First-principles data

formula & space group & system & theory & average nearest-neighbor distance ⟨dNN⟩ [Å] & slab thickness d between the centres of the outermost atoms [Å] & closest atom–atom distance [Å] \\
\hline
Pd3Au3Ga2 (10-10) surface & #189 & d_slab = 18.3 Å & DFT-r2SCAN & 2.634 & 16.79 & 2.498 \\